First-principles data

| Compound | System | Functional | Remark | ⁶⁷Zn quadrupole coupling constant (C_Q) [MHz] | Asymmetry η<sub>Q</sub> of the quadrupole coupling tensor |
|---|---|---|---|---|---|
| amorphous InGaZnO4 of low density (4.75 g/cm³) | Zn atom (bonded to 3 O; to 4 O without the defect; 2.49 Å from the defect) at an O vacancy holding one H (charge +1; as H on metal; the missing O was bonded to 2 In and 1 Zn; nearest metals In at 2.1 Å, Zn at 2.5 Å, In at 2.6 Å, Zn at 2.9 Å and Zn at 3.7 Å) | DFT-r2SCAN | such values missed their lab check; a learned potential made the glass | 57.8 | 0.32 |